DFT results

Compound & Symmetry & Case & Functional & Remark & Result \\
\hline
LiSi$_2$N$_3$ & Cmc2$_1$, #36 & nitrogen vacancy, 4a position with (x, y, z) = (0, 0.23, 0.57) & DFT-HSE06 & further charges may be stable & (+3/+1) defect level above the top of the valence band 0.27 eV; (+3/+1) defect level below the bottom of the conduction band 6.24 eV; (+1/0) defect level above the top of the valence band 3.90 eV; (+1/0) defect level below the bottom of the conduction band 2.61 eV; (0/−1) defect level above the top of the valence band 4.30 eV; (0/−1) defect level below the bottom of the conduction band 2.20 eV \\
alpha-Zn$_2$BaAs$_2$ & - & zinc-on-barium antisite, at the allowed chemical potentials that minimize its formation energy & r2SCAN with HSE06 band edges & - & energy of formation for net charge 0 with the electron chemical potential at the VBM 1.16 eV; energy of formation for net charge -1 with the electron chemical potential at the VBM 1.75 eV; energy of formation for net charge -2 with the electron chemical potential at the VBM 1.76 eV \\
SnNiSe$_4$ & C2/m, #12 & - & r2SCAN+rVV10 & - & layer thickness between outermost atomic planes 2.99 angstrom; d$_{interlayer}$ (bulk) 5.60 angstrom; shortest interlayer contact distance d$_{min}$ 3.48 angstrom \\
SnGeTe2 & Pm & (010) surface, ending in half a plane of GeTe over SnTe, from the bulk band edges & r2SCAN+rVV10 & - & CBM depth below vacuum 4.19 eV \\
Sc2In4O9 & P-3c1 & Zr on Sc's site, in the growth that favours it most & r2SCAN with HSE06 band edges & - & formation energy (E$_F$ = E$_g$/2) -1.03 eV \\
Sn$_2$CuBa & Cmcm, #63 & (001) surface, Sn2CuBa-terminated, with Sn2CuBa beneath & DFT-r2SCAN & - & surface formation energy 0.71 J/m^2 \\
SrS$_2$ (strontium disulfide) & I4/mcm, #140 & (100) surface, terminated by half a plane of Sr, with S beneath, from the bulk band edges & DFT-HSE06 & - & CBM depth below vacuum 1.81 eV \\
Y$_2$Te$_3$ (diyttrium tritelluride) & R$\bar{3}$m, #166 & hafnium incorporated on the yttrium sublattice & r2SCAN+rVV10 with HSE06 band edges & further charges may be stable & (+1/0) defect level above the top of the valence band 1.45 eV; (+1/0) defect level below the bottom of the conduction band 0.06 eV \\